Simulation summary

1. SrCaO2 (P-3m1): SCAN (remark: doubtful: it includes the strain energy of another functional's geometry) E_rel (reference: P-3m1 ordering, 25% unlike pairs) 0.688 meV per atom